Task: estimate the LDA+SOC result for Al$_{2}$CuTi (space group P4/mmm, no. 123) (in the ScCuAl$_{2}$ lattice).
Answer: density of states within about 0.2 eV of the Fermi level 0.540 states/eV per atom

Experimentally, Ni3Fe (Cu3Au type, Pm-3m) has an ordered moment of 2.97 μB (for Fe, ordered, neutron diffraction).
Q: What does HSE06 give for Ni$_{3}$Fe (space group I4/mmm, no. 139)?
A: The density of states within about 0.2 eV of the Fermi level is 0.301 states/eV per atom, the spin polarisation near the Fermi level is -30.91 % and the largest spin moment on one atom is 3.457 μB.

Task: estimate the rVV10 result for In$_{2}$Pb$_{2}$STe$_{4}$ (space group R3m, no. 160) (in the Pb$_{2}$Bi$_{2}$STe$_{4}$ lattice).
Answer: density of states within about 0.2 eV of the Fermi level 0.321 states/eV per atom

Q: What does r2SCAN give for Ta2Si3C4Ge (space group R3m) (at 6 GPa)?
A: The density of states within about 0.2 eV of the Fermi level is 0.239 states/eV per atom.

Q: What does r2SCAN give for Ga$_{2}$Ag$_{2}$LaSr (space group P-3m1, no. 164)?
A: The density of states within about 0.2 eV of the Fermi level is 0.875 states/eV per atom, the Drude plasma energy (mean over directions) is 4.003 eV, the Drude plasma energy (in the basal plane) is 4.210 eV, the Drude plasma energy (along c) is 3.554 eV, the resistivity times mean free path, ρλ (mean over directions) is 13.05 10⁻¹⁶ Ω m² and the resistivity times mean free path, ρλ (in the basal plane) is 12.21 10⁻¹⁶ Ω m².

Task: estimate the HSE12s result for Cu2ZrAs2 (space group P-3m1).
Answer: density of states within about 0.2 eV of the Fermi level 0.108 states/eV per atom

Task: estimate the HSE06 result for AuGeP$_{2}$ (space group I-42d, no. 122).
Answer: density of states within about 0.2 eV of the Fermi level 0.413 states/eV per atom

Q: What does LDA give for Zn$_{2}$MgBa (space group Fm-3m, no. 225)?
A: The density of states within about 0.2 eV of the Fermi level is 0.686 states/eV per atom and the mean Fermi velocity is 4.063 10⁵ m/s.

Task: estimate the LDA result for BaN$_{2}$ (space group I4/mmm, no. 139) (in the SrN$_{2}$ lattice).
Answer: density of states within about 0.2 eV of the Fermi level 0.445 states/eV per atom and mean Fermi velocity 7.023 10⁵ m/s

Q: What does HSE06 give for Pd$_{2}$W (space group Immm, no. 71)?
A: The density of states within about 0.2 eV of the Fermi level is 0.409 states/eV per atom, the mean Fermi velocity is 6.645 10⁵ m/s, the shear modulus (Hill average) is 119.8 GPa, the Young's modulus (Hill average) is 312.6 GPa, the Poisson's ratio (Hill average) is 0.305 and the longitudinal speed of sound in a polycrystal is 5.348 km/s.

Q: What does TM give for MnNb$_{2}$Ti (space group Immm, no. 71)?
A: The density of states within about 0.2 eV of the Fermi level is 0.872 states/eV per atom and the mean Fermi velocity is 3.639 10⁵ m/s.

Q: What does r2SCAN give for Os$_{2}$O$_{5}$ (space group C2/m, no. 12)?
A: The density of states within about 0.2 eV of the Fermi level is 0.322 states/eV per atom, the shear modulus (Hill average) is 55.52 GPa, the Young's modulus (Hill average) is 147.6 GPa, the Poisson's ratio (Hill average) is 0.329, the longitudinal speed of sound in a polycrystal is 5.060 km/s and the transverse speed of sound in a polycrystal is 2.556 km/s.

Task: estimate the LDA result for RuRh2Al3 (space group P4/mmm).
Answer: density of states within about 0.2 eV of the Fermi level 0.270 states/eV per atom

Q: What does PBEsol give for ZnSr$_{3}$O (space group Pm-3m, no. 221) (in the Ca$_{3}$ZnO lattice)?
A: The density of states within about 0.2 eV of the Fermi level is 0.821 states/eV per atom, the Drude plasma energy (mean over directions) is 3.513 eV and the resistivity times mean free path, ρλ (mean over directions) is 15.79 10⁻¹⁶ Ω m².

Task: estimate the PBEsol result for L12 Pd$_{3}$V (uniaxial [111] strain of +2.25%, laterally clamped) (remark: not the ground state).
Answer: density of states within about 0.2 eV of the Fermi level 1.175 states/eV per atom, mean Fermi velocity 2.169 10⁵ m/s, spin polarisation near the Fermi level 89.20 %, largest spin moment on one atom 1.350 μB and uniaxial stress, positive in tension 7.762 GPa

Task: estimate the TM result for gray tin (Sn) ((001)-plane biaxial strain: +2.4%, cell clamped out of plane).
Answer: density of states within about 0.2 eV of the Fermi level 0.059 states/eV per atom, energy relative to the unstrained cell 8.249 meV/atom and mean in-plane stress, positive in tension 1.564 GPa

Task: estimate the MS-B86bl result for Ti6PtAu (space group Pm-3) (on the lattice of Ti6PtIn).
Answer: density of states within about 0.2 eV of the Fermi level 1.158 states/eV per atom

Q: What does N12 give for Cu2Te2S (space group C2/m) (on the lattice of Ag2Te2S) (remark: doubtful: a control may not isolate what it is meant to, or may not be quite as described)?
A: The density of states within about 0.2 eV of the Fermi level is 0.548 states/eV per atom.

Task: estimate the r2SCAN+D3(BJ) result for TiPt2Se6 (space group P-3m1).
Answer: density of states within about 0.2 eV of the Fermi level 0.189 states/eV per atom

Task: estimate the HSE06 result for In$_{2}$Hg$_{2}$Sr (space group I4/mmm, no. 139) (in the SrHg$_{2}$Al$_{2}$ lattice).
Answer: density of states within about 0.2 eV of the Fermi level 0.259 states/eV per atom

Task: estimate the HISS result for δ-Al3Ni2 (space group P-3m1) (-3% uniaxial strain along [11-20], other dimensions held).
Answer: density of states within about 0.2 eV of the Fermi level 0.188 states/eV per atom, energy relative to the unstrained cell 10.66 meV/atom and uniaxial stress, positive in tension -8.857 GPa

Q: What does r2SCAN give for PtLaAg (space group P4/nmm, no. 129)?
A: The density of states within about 0.2 eV of the Fermi level is 0.428 states/eV per atom, the Drude plasma energy (mean over directions) is 4.359 eV, the Drude plasma energy (in the basal plane) is 4.489 eV, the Drude plasma energy (along c) is 4.085 eV, the resistivity times mean free path, ρλ (mean over directions) is 16.59 10⁻¹⁶ Ω m² and the resistivity times mean free path, ρλ (in the basal plane) is 16.31 10⁻¹⁶ Ω m².

Q: What does HSE06 give for NiRh$_{4}$ (space group I4/m, no. 87)?
A: The density of states within about 0.2 eV of the Fermi level is 1.004 states/eV per atom, the shear modulus (Hill average) is 105.5 GPa, the Young's modulus (Hill average) is 280.6 GPa, the elastic constant C11 is 372.0 GPa, the elastic constant C12 is 236.2 GPa and the elastic constant C13 is 227.1 GPa.

Task: estimate the PBEsol result for LaTaC2 (space group R-3m).
Answer: density of states within about 0.2 eV of the Fermi level 0.270 states/eV per atom, mean Fermi velocity 4.266 10⁵ m/s, shear modulus (Hill average) 121.3 GPa, Young's modulus (Hill average) 300.8 GPa, elastic constant C11 326.1 GPa and elastic constant C12 90.21 GPa